amorphous In₂O₃, O atom (neighbours In at 2.15 Å (which has 5 O), In at 2.16 Å (6 O), In at 2.25 Å (4 O), In at 2.34 Å (5 O); 2.33 Å from the defect) at an O vacancy (charge 0; the missing O was bonded to 4 In; nearest metals In at 1.7 Å, In at 2.2 Å, In at 2.3 Å, In at 2.6 Å and In at 3.8 Å) by LAK with a full core hole on r2SCAN geometries (remark: such values missed their lab check; a learned potential made the glass; it may ionize in a larger cell; includes a lasting rearrangement of the glass) → shift in the O K-edge absorption threshold with respect to the same atom without the defect -0.51 eV, defect-induced shift of the same atom's O K-edge absorption centroid -0.41 eV
amorphous In-Ga-Zn oxide (In:Ga:Zn = 1:1:2), O atom (neighbours In at 2.04 Å (which has 5 O), In at 2.12 Å (6 O), In at 2.23 Å (6 O), Zn at 2.25 Å (5 O); 3.05 Å from the defect) at an O vacancy (charge +2; the missing O was bonded to 2 In, 1 Ga and 1 Zn; nearest metals In at 2.3 Å, Zn at 2.5 Å, Ga at 2.8 Å, In at 2.8 Å and Ga at 3.0 Å) by r2SCAN with a full core hole (remark: such values missed their lab check; a learned potential made the glass) → shift in the O K-edge absorption threshold with respect to the same atom without the defect -0.49 eV, defect-induced shift of the same atom's O K-edge absorption centroid 0.07 eV
In-Zn-O in the amorphous phase (In:Zn at. ratio 1:2), O atom (neighbours Zn at 1.93 Å (which has 4 O), Zn at 1.96 Å (4 O), In at 2.16 Å (6 O), Zn at 2.28 Å (5 O); 3.98 Å from the defect) at an O vacancy (charge 0; the missing O was bonded to 1 In and 3 Zn; nearest metals Zn at 1.5 Å, Zn at 1.7 Å, Zn at 1.8 Å, In at 2.8 Å and In at 2.9 Å) by LAK with a full core hole on r2SCAN geometries (remark: such values missed their lab check; a learned potential made the glass) → shift in the O K-edge absorption threshold with respect to the same atom without the defect -0.20 eV, defect-induced shift of the same atom's O K-edge absorption centroid 0.16 eV
amorphous In-Ga-Zn-O (In:Ga:Zn = 1:3:2), O atom (neighbours Ga at 1.85 Å (which has 4 O), Ga at 1.90 Å (4 O), Zn at 1.92 Å (4 O); 2.28 Å from the defect) at an O vacancy (charge 0; the missing O was bonded to 1 In, 1 Ga and 2 Zn; nearest metals In at 1.5 Å, Zn at 1.8 Å, Ga at 2.0 Å, Zn at 2.5 Å and Ga at 3.6 Å) by LAK with a full core hole on r2SCAN geometries (remark: such values missed their lab check; a learned potential made the glass) → shift in the O K-edge absorption threshold with respect to the same atom without the defect -0.12 eV, defect-induced shift of the same atom's O K-edge absorption centroid -0.20 eV
In-Ga-O in the amorphous phase (In:Ga at. ratio 3:1), O atom (neighbours In at 2.10 Å (which has 5 O), In at 2.14 Å (5 O), In at 2.18 Å (5 O); 2.86 Å from the defect) at an O vacancy (charge +2; the missing O was bonded to 4 In; nearest metals In at 2.2 Å, In at 2.4 Å, In at 2.7 Å, In at 2.7 Å and In at 3.3 Å) by r2SCAN with a full core hole (remark: such values missed their lab check; a learned potential made the glass; includes a lasting rearrangement of the glass) → shift in the O K-edge absorption threshold with respect to the same atom without the defect -0.75 eV, defect-induced shift of the same atom's O K-edge absorption centroid 0.06 eV
amorphous In-Ga-Zn-O (In:Ga:Zn = 2:1:3), O atom (of a hydroxyl; neighbours Ga at 2.02 Å (which has 6 O), Zn at 2.08 Å (4 O); H at 0.987 Å; 0.99 Å from the defect) at interstitial H (charge +1; as a hydroxyl; nearest metals Zn at 2.3 Å, Ga at 2.5 Å, Ga at 2.6 Å, In at 2.6 Å and In at 2.9 Å) by LAK with a full core hole on r2SCAN geometries (remark: such values missed their lab check; a learned potential made the glass) → shift in the O K-edge absorption threshold with respect to the same atom without the defect 1.43 eV, defect-induced shift of the same atom's O K-edge absorption centroid 0.44 eV
amorphous In-Ga-Zn-O (In:Ga:Zn = 5:1:6), O atom (of a hydroxyl; neighbours In at 2.06 Å (which has 6 O), In at 2.42 Å (5 O); H at 0.983 Å; 0.98 Å from the defect) at interstitial H (charge +1; as a hydroxyl; nearest metals Ga at 2.4 Å, In at 2.6 Å, Zn at 2.9 Å, In at 3.1 Å and In at 3.2 Å) by r2SCAN with a full core hole (remark: such values missed their lab check; a learned potential made the glass) → shift in the O K-edge absorption threshold with respect to the same atom without the defect 0.89 eV, defect-induced shift of the same atom's O K-edge absorption centroid 0.75 eV
amorphous In-Ga-Zn-O (In:Ga:Zn = 10:1:1), O atom (neighbours Ga at 1.89 Å (which has 3 O), In at 2.14 Å (5 O), In at 2.29 Å (5 O), In at 2.29 Å (6 O); 2.27 Å from the defect) at an O vacancy (charge 0; the missing O was bonded to 2 In and 1 Ga; nearest metals Ga at 1.5 Å, In at 1.6 Å, In at 2.3 Å, In at 3.2 Å and In at 3.5 Å) by r2SCAN with half a core hole (remark: such values missed their lab check; a learned potential made the glass) → shift in the O K-edge absorption threshold with respect to the same atom without the defect -0.68 eV, defect-induced shift of the same atom's O K-edge absorption centroid -0.46 eV